Computed values

Within r²SCAN, AgCaAsO₄ (space group I4̄, No. 82) is found to have a formation energy of -1.72 eV/atom.
Within GGA-PBEsol, Zr₂Ta₂CoIrSi₄ (space group C222, No. 21) is found to have a formation energy of -0.53 eV/atom.
CaMgCu (space group P4/nmm, No. 129) was studied in MACE-MPA-0 (machine-learned potential), where its formation energy equals -0.11 eV/atom.
Within HSE06+D3(BJ), Ti₃SO₅ (space group P31m, No. 157) is found to have a formation energy of -2.75 eV/atom.
TaWAs₂ (space group Imm2, No. 44) was studied in rSCAN (remark: doubtful: it includes the strain energy of another functional's geometry), where its formation energy equals -0.28 eV/atom.
platinum monoboride (space group P3̄m1, No. 164) was studied in r²SCAN, where its formation energy equals -0.21 eV/atom.
HfSH₂ (space group Pmn2₁, No. 31) was studied in RPA@r²SCAN, where its formation energy equals -0.95 eV/atom.
NbWPd₂ (space group Pmmm, No. 47) was studied in HSE (remark: doubtful: it includes the strain energy of another functional's geometry), where its formation energy equals -0.13 eV/atom.